r2SCAN gives intermetallic PaPdGa4Sn (Pmm2, No. 25) a rigidity modulus of 47 GPa and a modulus of elasticity of 122 GPa.
r2SCAN gives Pb8Tc2O11 (P4/nnc) a rigidity modulus of 13 GPa and a modulus of elasticity of 34 GPa.
r2SCAN+rVV10 predicts that KNaSb(AsF6)F4 (P1) has a rigidity modulus of 8 GPa and a modulus of elasticity of 21 GPa.
r2SCAN gives MnFe3CoAs4 (manganese iron cobalt arsenide) (Cm, No. 8) a rigidity modulus of 31 GPa and a modulus of elasticity of 82 GPa.
r2SCAN+rVV10 gives Ti5ZnSb3 (titanium zinc antimonide) (P63/mcm, No. 193) a rigidity modulus of 82 GPa and a modulus of elasticity of 203 GPa.
r2SCAN predicts that ScZr2S (P42/n) has a rigidity modulus of 60 GPa and a modulus of elasticity of 153 GPa.
r2SCAN gives NaLiS (P4/nmm) a rigidity modulus of 26 GPa and a modulus of elasticity of 64 GPa.
r2SCAN gives intermetallic NiRh3 (Pm-3m, No. 221) a rigidity modulus of 130 GPa and a modulus of elasticity of 333 GPa.
r2SCAN gives intermetallic CoIrGa2 (Fm-3m, No. 225) (spin-unpolarized) a rigidity modulus of 58.6 GPa and a modulus of elasticity of 161 GPa.
r2SCAN+U gives Sr8Fe7WO24 (Pm-3m) a rigidity modulus of 100 GPa and a modulus of elasticity of 249 GPa.
r2SCAN gives intermetallic Ta3Co2Au3 (P2/m, No. 10) a rigidity modulus of 49 GPa and a modulus of elasticity of 136 GPa.
r2SCAN+rVV10 gives W3Te2Se4 (C2/c, No. 15) a rigidity modulus of 33 GPa and a modulus of elasticity of 80 GPa.